Calculated properties

| compound | space group | case | theory | remark | result |
|---|---|---|---|---|---|
| boron monophosphide | - | two-dimensional (2D) nanosheet | DFT (PBE) | - | lowest optical phonon at the zone centre (negative if imaginary) 299.3 cm⁻¹ |
| Mo2W2S5Se3 | P3m1, no. 156 | (0001) in-plane biaxial strain of +3.6% | GFN1-xTB (tight binding) | doubtful: it relaxed to a cell whose proportions differ from the given one's by over 8% | lowest optical phonon at the zone centre (negative if imaginary) 13.06 cm⁻¹ |
| AlBNP | P-6m2, no. 187 | under biaxial strain of +1.5% in the (0001) plane, other dimensions fixed | PBE+D3(BJ) | - | lowest optical phonon at the zone centre (negative if imaginary) 51.16 cm⁻¹ |
| ordered ZnS0.5Se0.5 | P3m1, no. 156 | (0001) in-plane biaxial strain of -1.5% | DFT-LDA | - | lowest optical phonon at the zone centre (negative if imaginary) 58.03 cm⁻¹; mean electronic relative permittivity 6.665; long-wavelength refractive index (mean over directions) 2.582 |
| ordered Hg0.5Zn0.5S | R3m, no. 160 | - | PET-OMat-S (machine-learned potential) | - | lowest optical phonon at the zone centre (negative if imaginary) 41.50 cm⁻¹ |
| CuCe2S4 | I4/mmm, no. 139 | - | SevenNet-0 (machine-learned potential) | - | lowest optical phonon at the zone centre (negative if imaginary) -86.37 cm⁻¹ |
| rhombohedral elemental antimony | - | (0001) in-plane biaxial strain of -1% | SevenNet-0 (machine-learned potential) | - | lowest optical phonon at the zone centre (negative if imaginary) 100.9 cm⁻¹ |
| MgCoO2 | P3m1 | - | rigid-ion Morse (force field) | not the ground state | lowest optical phonon at the zone centre (negative if imaginary) 136.0 cm⁻¹ |
| CoNiAs2 | P-3m1 | -0.8% uniaxial strain along [11-20] | PET-MAD-S 1.6 (machine-learned potential) | - | lowest optical phonon at the zone centre (negative if imaginary) 122.4 cm⁻¹ |
| BST 50/50 | R3m, no. 160 | - | rigid-ion Morse (force field) | doubtful | lowest optical phonon at the zone centre (negative if imaginary) 131.5 cm⁻¹ |
| perovskite-type Rh3LaB | - | - | r2SCAN meta-GGA | - | lowest optical phonon at the zone centre (negative if imaginary) 92.33 cm⁻¹ |
| PbSi4C5 | P3m1, no. 156 | - | PET-OMAD-S (machine-learned potential) | - | lowest optical phonon at the zone centre (negative if imaginary) 76.46 cm⁻¹ |
| ordered HgSe0.5Te0.5 | P-4m2, no. 115 | under +3.6% shear between [110] and [001] | DFT (PBE) | - | lowest optical phonon at the zone centre (negative if imaginary) 17.52 cm⁻¹ |
| TiZr2HfN4 | Pmm2, no. 25 | - | PET-MAD-S 1.6 (machine-learned potential) | - | lowest optical phonon at the zone centre (negative if imaginary) 158.6 cm⁻¹ |
| NiRu | P4/mmm, no. 123 | - | DFT-LDA | - | lowest optical phonon at the zone centre (negative if imaginary) 185.4 cm⁻¹ |
| Hf2LaNaO6 | Cmmm, no. 65 | - | MACE-MPA-0 (machine-learned potential) | - | lowest optical phonon at the zone centre (negative if imaginary) -94.70 cm⁻¹ |